DFT results

r²SCAN+rVV10 gives a free-standing (201) slab of antipolar orthorhombic (Pbca) Hf0.5Zr0.5O2 with 12 cation layers (10.0 x 5.2 x 5.1 Å reference cell for hkl, interleaved Hf and Zr planes, uncovered surfaces) (remark: not checked against measurements) a surface formation energy (mean of both faces) of 1.87 J m-2, an energy with respect to the bulk monoclinic (P21/c) phase of 384.4 meV per cation, a parent bulk phase energy with the monoclinic (P21/c) bulk set to zero of 21.6 meV per cation and an absolute vacuum-level difference between the two surfaces of 0.00 eV.